Calculated properties

Compound	System	Theory	Remark	Result
amorphous Ga-Zn-O with Ga:Zn = 2:1	O atom (bonded to 3 Ga; 3.30 Å from the defect) at an O vacancy (charge +2; the missing O was bonded to 2 Ga and 2 Zn; nearest metals Ga at 2.1 Å, Ga at 2.3 Å, Zn at 2.4 Å, Zn at 2.7 Å and Ga at 3.6 Å)	r2SCAN	such values missed their lab check; a learned potential made the glass	NQCC C_Q for ¹⁷O 5.42 MHz; electric field gradient asymmetry parameter 0.19
amorphous multicomponent oxide with In, Ga and Zn cations in a mole ratio of 2:3:1	O atom (bonded to 1 In, 1 Ga and 1 Zn; 3.05 Å from the defect) at an O vacancy holding one H (charge -1; as H on metal; the missing O was bonded to 1 In, 2 Ga and 1 Zn; nearest metals In at 1.6 Å, Ga at 2.0 Å, Ga at 2.1 Å, Zn at 2.7 Å and Ga at 3.5 Å)	LAK on r2SCAN geometries	such values missed their lab check; a learned potential made the glass; it may ionize in a larger cell; metals trap two of the electrons, and in HSE06 such forms are almost never as stable as charge +1	NQCC C_Q for ¹⁷O 4.26 MHz
amorphous In-Zn-O with In:Zn = 1:2	O atom (bonded to 2 In and 2 Zn at 2.02 to 2.15 Å), quenched, defect-free, sample ID 5	HSE06 on r2SCAN geometries	such values missed their lab check; a learned potential made the glass	NQCC C_Q for ¹⁷O -2.33 MHz
amorphous multicomponent oxide with In, Ga and Zn cations in a mole ratio of 3:1:1	O atom (bonded to 3 In and 1 Zn; 3.14 Å from the defect) at interstitial H (charge -1; as H on metal; nearest metals In at 1.9 Å, In at 2.0 Å, Zn at 2.7 Å, Ga at 2.9 Å and In at 3.4 Å)	HSE06 on r2SCAN geometries	such values missed their lab check; a learned potential made the glass; usually not the lowest form at this charge	NQCC C_Q for ¹⁷O -1.63 MHz
amorphous multicomponent oxide with In, Ga and Zn cations in a mole ratio of 3:2:1	O atom (of a hydroxyl; neighbours In at 2.20 Å (which has 6 O), In at 2.21 Å (5 O); H at 1.002 Å; 1.0 Å from the defect) at interstitial H (charge +1; as a hydroxyl; nearest metals In at 2.4 Å, In at 2.6 Å, Ga at 3.0 Å, In at 3.1 Å and In at 3.3 Å)	HSE06 on r2SCAN geometries	such values missed their lab check; a learned potential made the glass	NQCC C_Q for ¹⁷O 5.06 MHz; electric field gradient asymmetry parameter 0.54
amorphous In-Ga-Zn oxide (In:Ga:Zn = 1:2:1)	O atom (bonded to 2 In and 1 Ga at 1.85 to 2.09 Å), defect-free, quenched sample 5	HSE06 on r2SCAN geometries	such values missed their lab check; a learned potential made the glass	NQCC C_Q for ¹⁷O 4.51 MHz
amorphous multicomponent oxide with In, Ga and Zn cations in a mole ratio of 1:3:6	O atom (bonded to 4 Zn at 1.95 to 2.06 Å), quenched, defect-free, sample ID 6	HSE06 on r2SCAN geometries	such values missed their lab check; a learned potential made the glass	NQCC C_Q for ¹⁷O 2.56 MHz
amorphous In-Zn-O with In:Zn = 1:5	O atom (bonded to 4 Zn; 2.23 Å from the defect) at an O vacancy holding one H (charge +1; as H on metal; the missing O was bonded to 4 Zn; nearest metals Zn at 1.9 Å, Zn at 2.0 Å, Zn at 2.1 Å, Zn at 3.1 Å and Zn at 3.1 Å)	r2SCAN	such values missed their lab check; a learned potential made the glass	NQCC C_Q for ¹⁷O -1.96 MHz; electric field gradient asymmetry parameter 0.79
amorphous In-Ga-O with In:Ga = 3:1	O atom (bonded to 1 In and 2 Ga at 1.86 to 2.24 Å), quenched, defect-free, sample ID 6	r2SCAN	such values missed their lab check; a learned potential made the glass	NQCC C_Q for ¹⁷O 3.84 MHz; electric field gradient asymmetry parameter 0.45
amorphous In-Ga-O with In:Ga = 1:1	O atom (bonded to 3 In; 3.08 Å from the defect) at an O vacancy holding two H (charge 0; as two H on metals; the missing O was bonded to 2 In and 1 Ga; nearest metals Ga at 1.7 Å, In at 2.2 Å, In at 2.2 Å, In at 3.6 Å and Ga at 3.7 Å)	LAK on r2SCAN geometries	such values missed their lab check; a learned potential made the glass	NQCC C_Q for ¹⁷O 5.43 MHz
amorphous In-Ga-O with In:Ga = 2:1	O atom (bonded to 1 In and 2 Ga at 1.85 to 2.11 Å), quenched, defect-free, sample ID 5	HSE06 on r2SCAN geometries	such values missed their lab check; a learned potential made the glass	NQCC C_Q for ¹⁷O 5.49 MHz
amorphous multicomponent oxide with In, Ga and Zn cations in a mole ratio of 5:1:6	O atom (bonded to 1 In and 2 Zn; 2.84 Å from the defect) at an O vacancy with one H 2.7 Å away (charge -1; as H on metal; the missing O was bonded to 1 In and 3 Zn; the metals nearest to the vacant site are Zn at 1.6 Å, Zn at 1.8 Å, In at 2.0 Å, Zn at 2.2 Å and Zn at 3.1 Å)	r2SCAN	such values missed their lab check; a learned potential made the glass; it may ionize in a larger cell; metals trap two of the electrons, and in HSE06 such forms are almost never as stable as charge +1	NQCC C_Q for ¹⁷O -3.37 MHz; electric field gradient asymmetry parameter 0.83